Simulation summary

ScBi<sub>3</sub>S<sub>6</sub> (space group R-3, #148) by SOGGA → effective mass of electrons 0.41 m0
BaB2GeO6 (space group R-3) by HLE16 → effective mass of electrons 1.26 m0
LiCuZnSnS<sub>2</sub>Se<sub>2</sub> (space group P1, #1) by HSE → effective mass of electrons 0.20 m0
Ir<sub>4</sub>SbAs<sub>3</sub>Se<sub>4</sub> (space group R3, #146) by r²SCAN (remark: doubtful) → effective mass of electrons 1.06 m0
Ga<sub>2</sub>AlB<sub>2</sub>P<sub>5</sub> (space group R3m, #160) by GGA-PBEsol → effective mass of electrons 0.42 m0
BeCd<sub>3</sub>Te<sub>2</sub>Se<sub>2</sub> (space group Cmm2, #35) by GGA-PBEsol → effective mass of electrons 0.10 m0
CsRb<sub>2</sub>Au<sub>3</sub>P<sub>2</sub> (space group R-3m, #166) by MS0 → effective mass of electrons 0.37 m0
Ca<sub>4</sub>N<sub>2</sub>HBr (space group R-3m, #166) by GGA-PBEsol → effective mass of electrons 0.76 m0
Sr2PdSe (space group R-3m) by LDA+SOC → effective mass of electrons 0.17 m0
ordered Hf<sub>0.25</sub>Zr<sub>0.75</sub>IrAs (space group P-43m, #215) by AM05 → effective mass of electrons 0.08 m0
NaRuF6 (space group R-3) by LDA (remark: doubtful) → effective mass of electrons 5.11 m0
Mg<sub>2</sub>ZnN<sub>2</sub> (space group C2/m, #12) by optB86b-vdW → effective mass of electrons 0.19 m0
ordered Cd<sub>0.25</sub>Zn<sub>0.75</sub>S<sub>0.75</sub>Se<sub>0.25</sub> (space group P3m1, #156) by GLLB-SC → effective mass of electrons 0.17 m0
BiSbSSe2 (space group C2/m) by r2SCAN+D3(BJ) (remark: doubtful: the gap is so narrow that the bands may be inverted) → effective mass of electrons 0.16 m0
SrMgBr<sub>2</sub> (space group R-3m, #166) by r²SCAN → effective mass of electrons 0.28 m0
CaZnW2O8 (space group I-4) by r²SCAN → effective mass of electrons 1.03 m0
ordered BeSiP<sub>0.5</sub>As<sub>1.5</sub> (space group C2, #5) by r²SCAN → effective mass of electrons 0.39 m0
ScSeH (space group P-6m2) by LDA → effective mass of electrons 0.15 m0
TlHF<sub>2</sub> (space group R-3m, #166) by GGA-PBEsol → effective mass of electrons 0.59 m0
Cs<sub>2</sub>SrHgCl<sub>6</sub> (space group Fm-3m, #225) by TASK → effective mass of electrons 0.67 m0
ZrSnPtS<sub>6</sub> (space group P3m1, #156) by rVV10 → effective mass of electrons 0.55 m0
Al3InSi2S2 (space group C2) by GGA-PBEsol → effective mass of electrons 0.41 m0
CdAlSbSe (space group R3m, #160) by LDA → effective mass of electrons 0.07 m0
Te<sub>2</sub>As<sub>2</sub>Se (space group R-3m, #166) by rev-vdW-DF2 (remark: doubtful: the gap is so narrow that the bands may be inverted) → effective mass of electrons 0.07 m0
CaMg<sub>2</sub>Se<sub>3</sub> (space group P-3m1, #164) by AK13 → effective mass of electrons 0.58 m0
Sr6N2BiSb (space group Fm-3m) by GLLB-SC → effective mass of electrons 0.25 m0
CaClI (space group C2/m, #12) by EV93 (remark: doubtful) → effective mass of electrons 1.39 m0
GaAl<sub>2</sub>B<sub>2</sub>As<sub>5</sub> (space group Imm2, #44) by r²SCAN → effective mass of electrons 0.35 m0
Cd<sub>2</sub>SiTe<sub>4</sub> (space group I-42m, #121) by r2SCAN+D3(BJ)-ATM (remark: doubtful) → effective mass of electrons 0.83 m0
Sc2In2GaN5 (space group R-3m) by TASK → effective mass of electrons 0.53 m0
KZnSH (space group R-3m, #166) by r2SCAN+D3(BJ)-ATM+SOC → effective mass of electrons 0.27 m0
SnPtS<sub>4</sub> (space group Imma, #74) by MGGAC → effective mass of electrons 0.50 m0